First-principles data

formula, space group, system, method, remark, conduction-band effective mass [m_0], expt.
HfZrTi2O8, Pm, -, PBEsol, -, 1.62, -
tin dioxide, C2/c, -, GLLB-SC, -, 0.35, SnO2 (P42/mnm): electron mass 0.3 m_e (density-of-states)
CdZnI4, -, ultrathin sheet, LDA+U, doubtful, 0.38, -
SnSi6Ge7, R3, -1.6% biaxial strain parallel to (0001), GFN1-xTB (tight binding), doubtful: the gap is so narrow that the bands may be inverted, 0.31, -
InGaAlP3, P3m1, +2% biaxial strain parallel to (0001), PBEsol, -, 0.12, -
In4AlP5, Cm, -, PBEsol, -, 0.08, -
scandium niobate, P-4m2, in the YNbO4 lattice, mBJ, doubtful, 0.87, -
Ag2PbP2O7, P-1, -2% uniaxial strain along [100], PBEsol, -, 1.33, -